Simulation summary

Al7BN8 (Cm) by r²SCAN with HSE06 band edges => n-type doping limit below the CBM 0.97 eV
K2GeSe3 (P-1) by r²SCAN+rVV10 with HSE06 band edges => n-type doping limit below the CBM 0.31 eV
Ba2AsSe3Br (Pnma) by r²SCAN+rVV10 with HSE06 band edges => n-type doping limit below the CBM 1.24 eV
C7H14N2O4 (P-1) by r²SCAN+rVV10 with HSE06 band edges (remark: only lower bounds) => n-type doping limit below the CBM 2.28 eV
C14H13N5O5 (P-1) by r²SCAN+rVV10 with HSE06 band edges => n-type doping limit below the CBM 0.90 eV
HfNb3O6 (R-3) by r²SCAN with HSE06 band edges (remark: only lower bounds) => n-type doping limit below the CBM -0.32 eV
lithium metatantalate (Pnma) by r²SCAN with HSE06 band edges => n-type doping limit below the CBM -0.25 eV
Na2LuMoO4(PO4) (Ibca) by r²SCAN with HSE06 band edges (remark: only lower bounds) => n-type doping limit below the CBM 1.07 eV
orthorhombic barium silicide by r²SCAN with HSE06 band edges => n-type doping limit below the CBM -0.69 eV
lithium hexachloroniobate (R-3) by r²SCAN+rVV10 with HSE06 band edges (remark: The perfect crystal gains by a distortion that a defect or a carrier set off in another calculation, so it is probably unstable at 0 K, and these numbers are for the undistorted form) => n-type doping limit below the CBM 0.60 eV
BT4 (Pmmn) by r²SCAN with HSE06 band edges => n-type doping limit below the CBM 0.42 eV
AgCuS (Cmcm) by r²SCAN with HSE06 band edges (remark: only lower bounds) => n-type doping limit below the CBM 0.58 eV
Mg3ZnTe4 (P-43m) by r²SCAN+rVV10 with HSE06 band edges => n-type doping limit below the CBM 0.28 eV
Ca2GeSiN4 (I-4) by r²SCAN with HSE06 band edges => n-type doping limit below the CBM 2.18 eV
lithium orthoantimonate (P2/c) by r²SCAN with HSE06 band edges => n-type doping limit below the CBM 0.51 eV
C12H18Br4 (Cc) by r²SCAN+rVV10 with HSE06 band edges => n-type doping limit below the CBM 2.82 eV